{"compound": "trigonal Na3ScGe2Se6", "space_group": "P-31c", "method": "r2SCAN+rVV10", "calculated band gap [eV]": 2.13}
{"compound": "monoclinic TiAs2O5", "space_group": "P21", "method": "DFT-HSE06", "calculated band gap [eV]": 4.77}
{"compound": "tetragonal Be4PoTe3", "space_group": "I-42m", "system": "(102) slab", "method": "r2SCAN+rVV10", "E_surf [J/m²]": 0.55}
{"compound": "trigonal Hf10Ga7", "space_group": "P-31m", "system": "(10-12) slab", "method": "DFT-r2SCAN", "E_surf [J/m²]": 1.88}
{"compound": "cubic Y3Bi5O12", "space_group": "I-43m", "method": "DFT-r2SCAN", "total magnetic moment per atom [μB per atom]": 0.00}
{"compound": "scheelite-type RbReO4", "method": "r2SCAN+rVV10", "shear modulus G [GPa]": 12, "modulus of elasticity in tension [GPa]": 30}
{"compound": "monoclinic ordered Sn0.5Ge0.5O2", "space_group": "P21/c", "system": "(011) slab", "method": "DFT-r2SCAN", "IP [eV]": 7.93}
{"compound": "Pt15TcS16", "space_group": "C2/m", "method": "r2SCANh", "mean atomic volume [Å³ per atom]": 17.2}